| Formula | Space group | experiment | Theory | Result |
|---|---|---|---|---|
| bismuth oxide (Bi2O3) | P21/c | Bi2O3 (α, P21/c): refractive index = 2.43 (at 589 nm) | r2SCAN shifted to the HSE06 gap | long-wavelength index of refraction 2.35; electronic contribution to the dielectric constant 5.53; n at 589 nm 2.46; long-wavelength Δn 0.082; Δn at 589 nm 0.101; Abbe number (ν_d) 17 |
| CuYBaSe3 | Cmcm | - | r2SCAN+rVV10 shifted to the HSE06 gap | long-wavelength index of refraction 2.55; electronic contribution to the dielectric constant 6.52; n at 589 nm 2.76; long-wavelength Δn 0.074; Δn at 589 nm 0.089; direct-transition absorption onset at α = 1 × 10⁴ cm⁻¹ 2.50 eV |
| Au3K3As2 | R-3m | - | r2SCAN+rVV10 shifted to the HSE06 gap | long-wavelength index of refraction 3.04; electronic contribution to the dielectric constant 9.24; n at 589 nm 4.02; long-wavelength Δn 0.329; Δn at 589 nm 0.978; direct-transition absorption onset at α = 1 × 10⁴ cm⁻¹ 1.41 eV |
| HfAg2Cs2S4 | C222 | - | r2SCAN+rVV10 shifted to the HSE06 gap | long-wavelength index of refraction 2.16; electronic contribution to the dielectric constant 4.68; n at 589 nm 2.26; long-wavelength Δn 0.062; Δn at 589 nm 0.073; Abbe number (ν_d) 16 |